First-principles data

KNaTaNbO$_6$ (F$\bar{4}$3m, #216) | GGA-PBEsol (remark: doubtful: the cell and its end members may not have kept one structure) | energy of mixing from K2TaNbO6 and Na2TaNbO6 in the Fm-3m structure 1.774 meV/atom